bare Mo(110), ordered monolayer of the carboxylic acid C12H22O2 (R-COOH → RCOO* + ½ H2, R = undec-10-enyl)
functional: r²SCAN+rVV10 on rev-vdW-DF2 geometries
remark: not checked against measurements; a small difference, which magnifies errors; at one density or more, a carboxylate has bent over, and binds through its carbon too
reaction energy per added molecule (on going from 3.58 to 4.09 per nm², negative if favourable): -2.9 eV
reaction energy per added molecule (on going from 4.09 to 4.77 per nm², negative if favourable): -3.4 eV

bare hexagonal La2O3(0001), ordered monolayer of the amine C4H11N (R-NH2 → RNH2*, R = butyl)
functional: r²SCAN+rVV10 on rev-vdW-DF2 geometries
remark: not checked against measurements; a small difference, which magnifies errors
reaction energy per added molecule (on going from 2.99 to 3.74 per nm², negative if favourable): -1.1 eV
reaction energy per added molecule (on going from 3.74 to 4.99 per nm², negative if favourable): -0.3 eV

bare (110) surface of RuO$_2$, ordered monolayer of the thiol C12H26S (R-SH → RS* + H*, R = dodecyl, H* on a surface anion)
functional: r²SCAN+rVV10 on rev-vdW-DF2 geometries
remark: not checked against measurements; r2SCAN+rVV10's magnetism here may be an artefact; a small difference, which magnifies errors; at one density or more, without spin, though the layer may be magnetic
reaction energy per added molecule (on going from 2.55 to 3.40 per nm², negative if favourable): -2.4 eV

clean θ-TaN(0001) slab terminated in Ta, ordered monolayer of the amine C8H19N (R-NH2 → RNH2*, R = octyl)
functional: rev-vdW-DF2
remark: not checked against measurements; the uncoated surface has a lower, rebuilt form; a small difference, which magnifies errors
reaction energy per added molecule (on going from 3.84 to 4.48 per nm², negative if favourable): -1.5 eV
reaction energy per added molecule (on going from 4.48 to 5.38 per nm², negative if favourable): -0.9 eV

clean ruthenium (0001) surface, ordered monolayer of the amine C18H39N (R-NH2 → RNH2*, R = octadecyl)
functional: BEEF-vdW on rev-vdW-DF2 geometries
remark: not checked against measurements; a small difference, which magnifies errors
reaction energy per added molecule (on going from 3.97 to 4.54 per nm², negative if favourable): -0.3 eV
reaction energy per added molecule (on going from 4.54 to 5.29 per nm², negative if favourable): -3.8 eV

bare wurtzite ZnO(10-10), ordered monolayer of the carboxylic acid C13H23F3O2 (R-COOH → RCOO* + H*, R = 12,12,12-trifluorododecyl, H* on a surface anion)
functional: r²SCAN+rVV10 on rev-vdW-DF2 geometries
remark: not checked against measurements; a small difference, which magnifies errors
reaction energy per added molecule (on going from 2.39 to 2.98 per nm², negative if favourable): -3.7 eV
reaction energy per added molecule (on going from 2.98 to 3.98 per nm², negative if favourable): -2.6 eV

unpassivated (001) face of β-Mo$_2$N, ordered monolayer of the amine C4H11N (R-NH2 → RNH2*, R = butyl)
functional: r²SCAN+rVV10 on rev-vdW-DF2 geometries
remark: not checked against measurements; r2SCAN+rVV10's magnetism here may be an artefact; the uncoated surface has a lower, rebuilt form; a small difference, which magnifies errors
reaction energy per added molecule (on going from 3.69 to 5.54 per nm², negative if favourable): -1.2 eV

clean platinum (111) surface, ordered monolayer of the sulfonic acid C10H5F17O3S (R-SO3H → RSO3* + ½ H2, R = 1H,1H,2H,2H-perfluorodecyl)
functional: optB88-vdW on rev-vdW-DF2 geometries
remark: not checked against measurements; a small difference, which magnifies errors
reaction energy per added molecule (on going from 2.50 to 3.00 per nm², negative if favourable): -2.3 eV

clean copper (110) surface, ordered monolayer of the phosphonic acid C10H6F17O3P (R-PO(OH)2 → RPO3H* + ½ H2, R = 1H,1H,2H,2H-perfluorodecyl)
functional: rev-vdW-DF2
remark: not checked against measurements; a thicker slab binds a little more weakly; a small difference, which magnifies errors
reaction energy per added molecule (on going from 2.79 to 3.19 per nm², negative if favourable): -2.8 eV
reaction energy per added molecule (on going from 3.19 to 3.72 per nm², negative if favourable): -2.9 eV

clean aluminum (111) surface, ordered monolayer of the sulfonic acid C18H38O3S (R-SO3H → RSO3* + ½ H2, R = octadecyl)
functional: BEEF-vdW on rev-vdW-DF2 geometries
remark: not checked against measurements; a thicker slab binds a little more weakly; a small difference, which magnifies errors
reaction energy per added molecule (on going from 3.63 to 4.15 per nm², negative if favourable): -1.3 eV
reaction energy per added molecule (on going from 4.15 to 4.84 per nm², negative if favourable): -1.1 eV

bare (10$\bar{1}$0) surface of AlN, ordered monolayer of the phosphonic acid C12H11O3P (R-PO(OH)2 → RPO3H* + H*, R = biphenyl-4-yl, H* on a surface anion)
functional: BEEF-vdW on rev-vdW-DF2 geometries
remark: not checked against measurements; a small difference, which magnifies errors; at one density or more, protons moved, so the layer isn't quite the equation's product
reaction energy per added molecule (on going from 2.59 to 3.24 per nm², negative if favourable): -7.6 eV

bare (100) surface of TiN, ordered monolayer of the carboxylic acid C19H38O2 (R-COOH → RCOO* + ½ H2, R = octadecyl)
functional: rev-vdW-DF2
remark: not checked against measurements; a small difference, which magnifies errors
reaction energy per added molecule (on going from 3.20 to 3.74 per nm², negative if favourable): -4.5 eV
reaction energy per added molecule (on going from 3.74 to 4.48 per nm², negative if favourable): -4.0 eV